Calculated properties

| Compound | Space group | System | Functional | Remark | Work function Φ [eV] |
|---|---|---|---|---|---|
| Sc₂AsTe (101̄0) | R3̄m, no. 166 | 11.3 Å slab | r2SCAN | - | 3.56 |
| Ti₃C₂O (010) | C2/m, no. 12 | 4.5 Å slab | LDA | - | 3.65 |
| Ti₃Te₄ (110) | C2/m, no. 12 | 10.7 Å slab | LDA | - | 4.60 |
| Ag₈Cu (001) | P1̄, no. 2 | 12.2 Å slab | r2SCAN+D3(BJ)-ATM | - | 4.11 |
| CaCuAl (100) | I4/mmm, no. 139 | 8.6 Å slab | optB86b-vdW | - | 3.52 |
| UHg₂ (101̄0) | P6/mmm, no. 191 | 8.8 Å slab | PBEsol+SOC | - | 4.53 |
| Ca₃Pd (100) | Pnma, no. 62 | 7.7 Å slab | HSE06 | - | 2.62 |
| AgGeSeS₂ | C2/m, no. 12 | two-dimensional (2D) nanosheet, 1 layer thick | r2SCAN | - | 5.70 |
| TiTa₂NbC₄ (110) | P4mm, no. 99 | 8.8 Å slab | HSEsol | doubtful | 3.59 |
| Nb₂WRuO₈ (010) | Cmmm, no. 65 | 3.4 Å slab | r2SCAN+rVV10 | doubtful: a missing or small moment may come from starting with too little spin, or none | 6.63 |
| MgLa2 | Cmcm | (001) surface, 11.4 Å film | vdW-DF | doubtful: the cells may differ in a second way, such as a distortion that only some of them made, so their differences needn't come from the stated change | 2.38 |
| Y5InAl4 | P4/mmm | (110) surface, 10.1 Å film | SOGGA | - | 3.34 |
| Hf2Ni3CuAl2 | P3m1 | (11-20) surface, 8.2 Å film | r2SCAN+rVV10 | - | 4.47 |
| V₃W₃N₄ (110) | P4mm, no. 99 | 4.1 Å slab | HSE06 | - | 3.59 |
| Li₂AuSn₂ (001) | I4₁/amd, no. 141 | 14.7 Å slab | r2SCAN+SOC | - | 3.88 |
| HfCoSi₂ (001) | Cmcm, no. 63 | 3.9 Å slab | HSEsol | - | 4.73 |
| TiNbO₄ (100) | Pmma, no. 51 | 3.9 Å slab | N12 | - | 3.73 |
| Pt3Si | Pnma | (001) surface, 8.3 Å film | PBEsol | - | 5.08 |
| UPb2 | Cmmm | (100) surface, 4.5 Å film | r2SCAN | doubtful | 4.03 |
| TaMo₃S₄Se₄ | - | S-site Te (Te_S) (site 2 of 4) in a sheet, site fraction 1/12 | vdW-DF-C09 | doubtful | 5.50 |
| MgLaRhGe2 | I-4m2 | (100) surface, 12.5 Å film | PBEsol | - | 3.63 |
| WFe₂Ni (100) | I4̄m2, no. 119 | 3.6 Å slab | optB86b-vdW | - | 4.75 |
| La6SbBi5 | C2/m | (010) surface, 20.8 Å film | rev-vdW-DF2 | - | 3.68 |
| ZrTiN | Pmmn | (100) surface, 9.5 Å film | optB86b-vdW | - | 3.16 |